DFT results

| Formula | Space group | Case | Theory | Remark | Result |
|---|---|---|---|---|---|
| monoclinic VPtSe₄ | P2/m, no. 10 | - | PBE+D3(BJ) | - | density of states N(E) averaged over approximately EF ± 0.2 eV 0.501 states/eV per atom; electron spin polarization in an energy window around EF 60.10 %; highest spin moment of any atom 1.339 μB |
| Zr10V3Si | P63/mmc | - | GGA-PBE | - | formation energy from the elements -0.05 eV per atom |
| orthorhombic CuSn₄ | Ccce, no. 68 | +3% biaxial strain in the (010) plane | GGA-PBE | - | longest Sn–X distance (X = first-shell neighbor) 3.475 Å; out-of-plane strain normal to (010) -3.958 % |
| hexagonal NiCu | P6̄m2, no. 187 | - | rSCAN | doubtful | magnetic moment 0.16 μ_B/atom |
| tetragonal Fe₄CoMnNi₂ | P4/mmm, no. 123 | - | GGA-PBE | - | calculated density 8.142 g/cm^3; average nearest-neighbor distance ⟨dNN⟩ 2.467 Å; cell parameter a 4.084 Å; lattice parameter c 5.560 Å; mean bond length between the Mn site and its 10 nearest neighbours 2.527 Å |
| orthorhombic CdCuZnTe₃ | Imm2, no. 44 | +1% uniaxial strain along [010] | GGA-PBE | - | volume per atom 30.7 A^3/atom |
| CeZnCuO4 | I4mm | - | SevenNet-0 (machine-learned potential) | - | volume per atom 12.4 A^3/atom |
| HgCd2S2Se | P3m1 | -1.6% biaxial strain in the (0001) plane | HSE06 hybrid DFT | - | calculated energy band gap 1.16 eV |
| K2Ag2SeTe | P4mm | - | GGA-PBEsol | doubtful | directionally averaged hole effective mass (harmonic mean) 0.279 m_0 |
| B1 YN | - | -0.8% biaxial strain in the (001) plane | PET-OMat-S (machine-learned potential) | - | strain-induced change in total energy 2.066 meV/atom; mean in-plane stress (negative in compression) -2.855 GPa |
| monoclinic Pd₃Cd₃Sb₂ | Pm, no. 6 | +3% biaxial strain in the (010) plane | PET-OMat-S (machine-learned potential) | - | strain-induced change in total energy 6.309 meV/atom; mean in-plane stress (negative in compression) 1.371 GPa |
| trigonal Sb₃Al₃N₂As₄ | P3m1, no. 156 | - | r2SCAN meta-GGA | - | density of states N(E) averaged over approximately EF ± 0.4 eV 0.235 states/eV per atom |